| formula | symmetry | theory | result |
|---|---|---|---|
| rubidium manganese arsenide (RbMnAs) | P4/nmm | r²SCAN+rVV10 | mean on-site force constant Φii of Rb 38 N/m; mean on-site force constant Φii of Mn 92 N/m; mean on-site force constant Φii of As 103 N/m |
| calcium chromate | I41/a | r2SCAN | mean on-site force constant Φii of Ca 91 N/m; mean on-site force constant Φii of Cr 969 N/m; mean on-site force constant Φii of O 262 N/m |
| tantalum cobalt boride (TaCo2B4) | Immm | r2SCAN | mean on-site force constant Φii of Ta 412 N/m; mean on-site force constant Φii of Co 226 N/m; mean on-site force constant Φii of B 252 N/m |
| strontium lanthanum gallate | I4mm | r2SCAN | mean on-site force constant Φii of Sr 133 N/m; mean on-site force constant Φii of La 184 N/m; mean on-site force constant Φii of Ga 298 N/m; mean on-site force constant Φii of O 156 N/m |
| ilmenite-type NaMgCl3 | - | r2SCAN | mean on-site force constant Φii of Na 36 N/m; mean on-site force constant Φii of Mg 88 N/m; mean on-site force constant Φii of Cl 63 N/m |
| barium calcium chromium oxide (Ba2CaCrO6) | Fm-3m | r2SCAN | mean on-site force constant Φii of Ba 84 N/m; mean on-site force constant Φii of Ca 177 N/m; mean on-site force constant Φii of Cr 317 N/m; mean on-site force constant Φii of O 155 N/m |
| CuAuAl2Se4 | I-42m | r2SCAN | mean on-site force constant Φii of Cu 63 N/m; mean on-site force constant Φii of Au 40 N/m; mean on-site force constant Φii of Al 153 N/m; mean on-site force constant Φii of Se 142 N/m |
| magnesium vanadium oxide (Mg2VO4) | I41/amd | r²SCAN+U | mean on-site force constant Φii of Mg 184 N/m; mean on-site force constant Φii of V 458 N/m; mean on-site force constant Φii of O 218 N/m |
| CdInPSe | R3m | r²SCAN+rVV10 | mean on-site force constant Φii of Cd 94 N/m; mean on-site force constant Φii of In 137 N/m; mean on-site force constant Φii of P 161 N/m; mean on-site force constant Φii of Se 122 N/m |
| SrCaMgAsP | Cmc21 | r²SCAN+rVV10 | mean on-site force constant Φii of Sr 69 N/m; mean on-site force constant Φii of Ca 85 N/m; mean on-site force constant Φii of Mg 98 N/m; mean on-site force constant Φii of As 98 N/m; mean on-site force constant Φii of P 105 N/m |
| boron disulfide | P21/c | r²SCAN+rVV10 | mean on-site force constant Φii of B 339 N/m; mean on-site force constant Φii of S 236 N/m |
| lithium vanadium bromide (Li2VBr4) | Cmmm | r²SCAN+U | mean on-site force constant Φii of Li 19 N/m; mean on-site force constant Φii of V 123 N/m; mean on-site force constant Φii of Br 60 N/m |
| Hf2FePtBi2 intermetallic | I-42d | r2SCAN | mean on-site force constant Φii of Hf 171 N/m; mean on-site force constant Φii of Fe 172 N/m; mean on-site force constant Φii of Pt 182 N/m; mean on-site force constant Φii of Bi 180 N/m |
| Ca4GeS5 | I4 | r2SCAN | mean on-site force constant Φii of Ca 88 N/m; mean on-site force constant Φii of Ge 67 N/m; mean on-site force constant Φii of S 88 N/m |
| ullmannite-type IrSbSe | P213 | r2SCAN | mean on-site force constant Φii of Ir 269 N/m; mean on-site force constant Φii of Sb 234 N/m; mean on-site force constant Φii of Se 186 N/m |
| LiH2F3 | Pnma | r²SCAN+rVV10 | mean on-site force constant Φii of Li 58 N/m; mean on-site force constant Φii of H 168 N/m; mean on-site force constant Φii of F 192 N/m |
| scandium sulfide (Sc3S4) | C2/m | r2SCAN | mean on-site force constant Φii of Sc 124 N/m; mean on-site force constant Φii of S 130 N/m |
| magnesium heptaboride | Imma | r2SCAN | mean on-site force constant Φii of Mg 136 N/m; mean on-site force constant Φii of B 335 N/m |
| AgPtSbO6 | P-31c | r2SCAN | mean on-site force constant Φii of Ag 144 N/m; mean on-site force constant Φii of Pt 691 N/m; mean on-site force constant Φii of Sb 453 N/m; mean on-site force constant Φii of O 214 N/m |
| barium strontium oxide (BaSr3O4) | Cmmm | r2SCAN | mean on-site force constant Φii of Ba 113 N/m; mean on-site force constant Φii of Sr 109 N/m; mean on-site force constant Φii of O 79 N/m |
| marcasite-type osmium diantimonide | - | r2SCAN | mean on-site force constant Φii of Os 257 N/m; mean on-site force constant Φii of Sb 202 N/m |
| Tl2CaO2 | R-3m | r²SCAN+rVV10 | mean on-site force constant Φii of Tl 65 N/m; mean on-site force constant Φii of Ca 139 N/m; mean on-site force constant Φii of O 92 N/m |
| Zn3Al2SeS5 | R3 | r2SCAN | mean on-site force constant Φii of Zn 108 N/m; mean on-site force constant Φii of Al 200 N/m; mean on-site force constant Φii of Se 151 N/m; mean on-site force constant Φii of S 155 N/m |
| Cu3MnSe2S2 | Cmm2 | r2SCAN | mean on-site force constant Φii of Cu 86 N/m; mean on-site force constant Φii of Mn 221 N/m; mean on-site force constant Φii of Se 128 N/m; mean on-site force constant Φii of S 147 N/m |